DFT results

According to r2SCANh, hexagonal AsCa in P-62m has a calculated lowest direct bandgap of 1.69 eV, a calculated SOC-corrected band gap of 0.45 eV, a ρ_calc of 3.62 g/cm^3 and an energy relative to competing phases of -46 meV atom⁻¹. At the HSE06 level, Lu2Se2S in R-3m shows a calculated lowest direct bandgap of 2.84 eV and a calculated SOC-corrected band gap of 2.18 eV. According to HSE06, orthorhombic AlGaRe2Si2 in Pmma has a calculated lowest direct bandgap of 1.45 eV and a calculated SOC-corrected band gap of 0.79 eV. At the HSE06 level, orthorhombic CsFO4Ti2 in Pna21 shows a calculated lowest direct bandgap of 4.54 eV, a calculated SOC-corrected band gap of 4.54 eV, a ρ_calc of 3.91 g/cm^3 and an energy relative to competing phases of 49 meV atom⁻¹.